DFT results

1. orthorhombic Ta1 W2 in Cmcm, #63, on the lattice of W2Mo: optB86b-vdW electronic DOS in a window of about ±0.2 eV centered on the Fermi energy 0.385 states/eV per atom
2. Zr3GaC in Pm-3m: r²SCAN electronic DOS in a window of about ±0.2 eV centered on the Fermi energy 0.432 states/eV per atom, direction-averaged Drude plasma frequency 3.441 eV, directionally averaged resistivity–mean free path product 18.44 10⁻¹⁶ Ω m²
3. hexagonal S1 Ti2 in P6$_{3}$/mmc, #194, on the lattice of Zr2S: HSE06 electronic DOS in a window of about ±0.2 eV centered on the Fermi energy 0.593 states/eV per atom
4. MnCo2Sn in Fm-3m, -1.5% biaxial strain in the (001) plane: GGA-PBEsol electronic DOS in a window of about ±0.2 eV centered on the Fermi energy 0.326 states/eV per atom, average Fermi velocity 5.337 10⁵ m/s, spin polarization near the Fermi level 83.08 %, maximum atom-resolved spin moment 3.129 μ_B, total energy per atom referenced to zero strain 4.006 meV per atom, mean biaxial stress (tension positive) -3.416 GPa; vs observed: unstrained MnCo2Sn (L2_1, Fm-3m): ordered moment 4 μB (for Mn)
5. rhombohedral C3 Ge5 in R3m, #160: r²SCAN electronic DOS in a window of about ±0.2 eV centered on the Fermi energy 0.138 states/eV per atom
6. cubic Au1 Sb1 Sn1 in F$\bar{4}$3m, #216: LDA (remark: doubtful) electronic DOS in a window of about ±0.2 eV centered on the Fermi energy 0.338 states/eV per atom
7. orthorhombic Ge1 Sc1 Se3 in Cmc2$_{1}$, #36, -0.5% biaxial strain in the (010) plane: HSE06 electronic DOS in a window of about ±0.2 eV centered on the Fermi energy 0.184 states/eV per atom
8. tetragonal Ir5 Pt3 in P4/mmm, #123, on the lattice of Ir5Rh3: r²SCAN electronic DOS in a window of about ±0.2 eV centered on the Fermi energy 1.139 states/eV per atom
9. trigonal Al1 Co2 Ge2 in P$\bar{3}$m1, #164, on the lattice of Co2AlSi2: HSE06 electronic DOS in a window of about ±0.2 eV centered on the Fermi energy 0.221 states/eV per atom
10. cubic chromium monogermanide (CrGe) in P2$_{1}$3, #198, +1.5% biaxial strain in the (001) plane: GGA-PBEsol electronic DOS in a window of about ±0.2 eV centered on the Fermi energy 0.949 states/eV per atom, spin polarization near the Fermi level 34.72 %, maximum atom-resolved spin moment 0.826 μ_B, total energy per atom referenced to zero strain 5.915 meV per atom, mean biaxial stress (tension positive) 4.695 GPa
11. tetragonal ordered PdIn$_{0.5}$Ga$_{0.5}$ in P4/mmm, #123: r²SCAN electronic DOS in a window of about ±0.2 eV centered on the Fermi energy 0.343 states/eV per atom, average Fermi velocity 8.438 10⁵ m/s
12. TiAsH in F-43m: r²SCAN electronic DOS in a window of about ±0.2 eV centered on the Fermi energy 0.704 states/eV per atom, average Fermi velocity 2.151 10⁵ m/s
13. monoclinic Ag1 As1 Cl6 K1 in C2, #5: LDA (remark: doubtful: the average over energy may be far from the value at the Fermi level itself, and can even change the other way) electronic DOS in a window of about ±0.2 eV centered on the Fermi energy 0.550 states/eV per atom
14. tetragonal Ag3 P1 Y1 in P4mm, #99, on the lattice of YPt3P: WC electronic DOS in a window of about ±0.2 eV centered on the Fermi energy 0.373 states/eV per atom
15. tetragonal Cu2 Nb1 Ni1 in P4mm, #99: r²SCAN electronic DOS in a window of about ±0.2 eV centered on the Fermi energy 0.530 states/eV per atom, average Fermi velocity 4.532 10⁵ m/s
16. trigonal B3 Ga1 P4 in P3m1, #156: r²SCAN electronic DOS in a window of about ±0.2 eV centered on the Fermi energy 0.058 states/eV per atom
17. tetragonal Ag1 Cu2 Sb1 Te4 in I$\bar{4}$2m, #121: r2SCAN+SOC electronic DOS in a window of about ±0.2 eV centered on the Fermi energy 0.160 states/eV per atom
18. L12 FePd$_{3}$, at 7.5 GPa: WC electronic DOS in a window of about ±0.2 eV centered on the Fermi energy 0.927 states/eV per atom, average Fermi velocity 2.971 10⁵ m/s, spin polarization near the Fermi level -49.16 %, maximum atom-resolved spin moment 3.288 μ_B; vs observed: FePd3 (Cu3Au type, Pm-3m) at ambient pressure: ordered moment 2.7 μB (for Fe)
19. tetragonal C1 Cu1 Ir1 Y2 in P4/mmm, #123: HSE06 electronic DOS in a window of about ±0.2 eV centered on the Fermi energy 0.285 states/eV per atom, Hill shear modulus 67.14 GPa, isotropic Young's modulus in the Voigt–Reuss–Hill (VRH) scheme 170.4 GPa, second-order elastic constant C$_{11}$ 222.8 GPa, second-order elastic constant C$_{12}$ 33.04 GPa, second-order elastic constant C$_{13}$ 47.09 GPa
20. ScCu4Cd in F-43m, on the lattice of ScCu4In: GGA-PBEsol electronic DOS in a window of about ±0.2 eV centered on the Fermi energy 0.513 states/eV per atom
21. monoclinic In2 Ir1 in C2/m, #12, +4.5% biaxial strain in the (001) plane: GGA-PBEsol electronic DOS in a window of about ±0.2 eV centered on the Fermi energy 0.495 states/eV per atom, total energy per atom referenced to zero strain 25.73 meV per atom, mean biaxial stress (tension positive) 3.821 GPa
22. monoclinic ordered Zr$_{0.25}$Ti$_{0.75}$Si in Pm, #6: HSEsol electronic DOS in a window of about ±0.2 eV centered on the Fermi energy 0.197 states/eV per atom
23. trigonal Ge2 Hf1 La1 Pt2 in P$\bar{3}$m1, #164: LDA electronic DOS in a window of about ±0.2 eV centered on the Fermi energy 0.466 states/eV per atom
24. orthorhombic ordered Ba$_{0.5}$Sr$_{0.5}$ in Cmmm, #65: r2SCAN+D3(BJ) electronic DOS in a window of about ±0.2 eV centered on the Fermi energy 1.121 states/eV per atom, average Fermi velocity 3.299 10⁵ m/s, direction-averaged Drude plasma frequency 2.589 eV, directionally averaged resistivity–mean free path product 29.75 10⁻¹⁶ Ω m²
25. hexagonal As1 C2 Ge1 Zr4 in P$\bar{6}$m2, #187: r²SCAN electronic DOS in a window of about ±0.2 eV centered on the Fermi energy 0.355 states/eV per atom
26. trigonal Al3 Cu4 Ru1 in P3m1, #156: MS2 electronic DOS in a window of about ±0.2 eV centered on the Fermi energy 0.450 states/eV per atom
27. cubic titanium carbide, -0.75% uniaxial strain along [001]: LDA electronic DOS in a window of about ±0.2 eV centered on the Fermi energy 0.144 states/eV per atom, total energy per atom referenced to zero strain 0.940 meV per atom, uniaxial tensile stress (negative in compression) -4.266 GPa
28. Sr2Pd3Ge in R-3m: HSEsol electronic DOS in a window of about ±0.2 eV centered on the Fermi energy 0.318 states/eV per atom, Hill shear modulus 25.58 GPa, isotropic Young's modulus in the Voigt–Reuss–Hill (VRH) scheme 69.93 GPa, second-order elastic constant C$_{11}$ 138.3 GPa, second-order elastic constant C$_{12}$ 53.18 GPa, second-order elastic constant C$_{13}$ 62.70 GPa
29. tetragonal As1 Si1 Te2 Zr2 in P$\bar{4}$m2, #115, +2.25% biaxial strain in the (001) plane: r2SCAN+D3(BJ) electronic DOS in a window of about ±0.2 eV centered on the Fermi energy 0.221 states/eV per atom, total energy per atom referenced to zero strain 12.47 meV per atom, mean biaxial stress (tension positive) 3.722 GPa
30. trigonal platinum monogermanide (PtGe) in P3m1, #156: LDA electronic DOS in a window of about ±0.2 eV centered on the Fermi energy 0.534 states/eV per atom
31. rhombohedral Mg1 Sn5 in R32, #155: rev-vdW-DF2 electronic DOS in a window of about ±0.2 eV centered on the Fermi energy 0.532 states/eV per atom
32. monoclinic Ag6 Si1 in C2/m, #12: SG4 electronic DOS in a window of about ±0.2 eV centered on the Fermi energy 0.247 states/eV per atom